First-principles data

Within MS-PBEl, the (0001) surface of Rh2Cu2Zn3 [R-3m] (12.0 Å film) is found to have a density of states within about 0.2 eV of the Fermi level of 0.527 states/eV per atom.
Within DFT-r2SCAN, tetragonal Sr<sub>2</sub>Pd<sub>4</sub>GeBi<sub>3</sub> [No. 115] is found to have a lattice constant a of 4.727 Å and a lattice constant c of 10.81 Å.
Within HSE12s, the (010) monoclinic PbCd<sub>2</sub>SeTe<sub>2</sub> surface [No. 8] (d<sub>slab</sub> = 4.5 Å) is found to have an electron affinity of 3.2 eV.
Within DFT-PBEsol, Na substituting for Zr in Zr2InN [P63/mmc] (1 in 16) is found to have a substitution energy of 2.4 eV.
Within r²SCAN+D3(BJ), the neutral V<sub>Pd</sub> defect (next to 3 As, 8 Pd and 2 Pt) in triclinic PtPd<sub>8</sub>As<sub>2</sub> [No. 2] (pure-element reservoirs, 33-atom supercell) (remark: doubtful: it includes the strain energy of another functional's geometry) is found to have a defect formation energy of 1.2 eV.
Within MACE-MPA-0 (machine-learned potential), the Y<sub>Ta</sub> defect (site 2 of 2) in monoclinic TaSe<sub>3</sub> [No. 11] (site fraction 1/8) (remark: doubtful: it includes the strain energy of another functional's geometry) is found to have a substitution energy of -1.4 eV.
tetragonal Co<sub>2</sub>NiPt<sub>7</sub>Pd<sub>2</sub> [No. 107] was studied in DFT-HSE06, where its density of states within about 0.4 eV of the Fermi level equals 0.551 states/eV per atom, its spin polarisation near the Fermi level equals -26.73 % and its largest spin moment on one atom equals 2.407 μB.
monoclinic SnO<sub>2</sub> [No. 12] was studied in DFT-r2SCAN, where its energy of formation equals -1.8 eV/atom. In the lab, SnO2 (rutile, P42/mnm) shows a formation enthalpy of -138.8 kcal/mol.
Within M05-2X, Ge substituting for Sb in Cs2Ba3Cu2Sb2S10 [P-1] (1 in 4) (remark: doubtful) is found to have a computed widest gap near the Fermi level of 3.098 eV and a computed gap between filled and empty levels of 3.098 eV.
Within PET-OMat-S (machine-learned potential), hexagonal HfTiAsP [No. 187] is found to have an elastic constant C44 of 123.0 GPa and a Poisson's ratio (Hill average) of 0.233.
monoclinic Y<sub>6</sub>IrRhO<sub>14</sub> [No. 5] was studied in DFT-r2SCAN, where its density of states within about 0.4 eV of the Fermi level equals 0.572 states/eV per atom.
Within MACE-MPA-0 (machine-learned potential), Sc2Mn2PbSi [Imma] is found to have a shear modulus (Hill average) of 37.26 GPa, a Young's modulus (Hill average) of 96.18 GPa, a highest zone-centre vibration of the computed cell of 280.3 cm⁻¹, an energy of mixing from ScMnPb and ScMnSi in the P4/nmm structure of 91.15 meV/atom, a Poisson's ratio (Hill average) of 0.291 and a longitudinal speed of sound in a polycrystal of 4.457 km/s.
Within DFT-HSE06, CdZnSe2 [Pmn21] is found to have a hole mass (harmonic mean over directions) of 0.325 m_e.
rhombohedral Sr<sub>2</sub>LaSc<sub>3</sub>Sn<sub>2</sub>O<sub>12</sub> [No. 146] was studied in DFT-PBEsol, where its energy of formation equals -3.0 eV/atom.
Within HISS, the (010) monoclinic CdZn<sub>3</sub>Se<sub>2</sub>Te<sub>2</sub> surface [No. 8] (d<sub>slab</sub> = 4.2 Å) is found to have an electron affinity of 2.9 eV.
The Ag<sub>Mg</sub> defect (site 2 of 2) in orthorhombic Mg<sub>4</sub>NiZn [No. 69] (site fraction 1/16) was studied in DFT-HSE06, where its density of states within about 0.4 eV of the Fermi level equals 0.330 states/eV per atom.